compound  symmetry  functional  result
Ni₆Pd₃Fe₂Mn  No. 25  GGA-PBEsol  magnetic moment 1.2 μB/atom
Al₂YLuO₆  No. 123  GGA-PBE  volume 10 Å³/atom